1. AlBN2 (Pmm2, No. 25), P = 8 GPa: r²SCAN+rVV10 atomic volume 9.4 A^3/atom